WNbCSn [P$\bar{6}$m2]; DFT (PBEsol); softest optical mode frequency at q = 0 (negative if unstable): 46.48 cm⁻¹; phonon contribution to the basal-plane electrical resistivity at 300 K: 30.59 μΩ·cm; phonon-limited electrical resistivity ρ$_{c}$ at 300 K: 55.04 μΩ·cm; e-ph coupling constant: 0.801; 300 K electron mean free path: 3.129 nm
Al$_{3}$Ru$_{4}$Ge [Pmmm]; HISS+SOC (remark: doubtful: the k-mesh, or the interpolation on it, may be too coarse); density of electronic states g(E) within roughly 0.2 eV on either side of the Fermi level: 0.373 states/eV per atom
Ga$_{3}$Co$_{4}$Mn [R$\bar{3}$m]; HISS; density of electronic states g(E) within roughly 0.2 eV on either side of the Fermi level: 0.315 states/eV per atom; spin polarisation near the Fermi level: -44.93 %; largest single-site spin moment (m$_{max}$): 4.205 Bohr magnetons
Hf$_{2}$N [P$\bar{3}$m1]; DFT (r2SCAN) (remark: without LO-TO splitting); highest phonon wavenumber at q = 0 (without LO–TO splitting): 501 cm⁻¹
Cd$_{3}$MgTe$_{2}$SSe [Pm]; r2SCANh+SOC (remark: doubtful: it includes the strain energy of another functional's geometry); ΔH$_{mix}$ relative to MgCd$_{3}$S$_{3}$Se (Pm) and MgCd$_{3}$Te$_{3}$Se (Pm): 3.316 meV per atom
ZrSe$_{5}$ [Cmcm]; PET-OMAD-S+D3(BJ) (machine-learned potential); softest optical mode frequency at q = 0 (negative if unstable): 22.67 cm⁻¹
PdAg$_{2}$Cu [I4/mmm]; hybrid DFT (HSE06); average volume per atom: 15.6 Å3/atom
AlRbPH [P6$_{3}$mc], +1.5% biaxial strain in the (0001) plane; B3LYP+SOC; softest optical mode frequency at q = 0 (negative if unstable): 57.37 cm⁻¹
Al$_{2}$GaIn$_{2}$N$_{5}$ [R3m]; SevenNet-0 (machine-learned potential); average volume per atom: 13.0 Å3/atom
Mo$_{5}$Ta [Cmmm], at 15 GPa; DFT (PBEsol); softest optical mode frequency at q = 0 (negative if unstable): 175.4 cm⁻¹
HfSeTe [P63mc]; DFT-LDA; density of electronic states g(E) within roughly 0.2 eV on either side of the Fermi level: 0.217 states/eV per atom
AgPt$_{2}$Ta [I4/mmm]; DFT (r2SCAN); bulk resistivity at room temperature: 34.7 μΩ·cm